Calculated properties

Within HSE06, interstitial hydrogen near the interface between SiO2 and Si(111) (0.1 Å into the amorphous SiO2 from interface 2, bonded to 2 Si at charge +1, bonded to 1 Si at charge -1) (remark: one site in one model; a metastable level; this method missed its lab check; includes rebonding) is found to have a vertical level above valence band of Si (charge 0 to +1) of 0.12 eV, a relaxation energy after the vertical transition (charge 0 to +1) of 0.82 eV and a mass-weighted displacement ΔQ between the charge states (+1/0) of 4.9 amu^½ Å.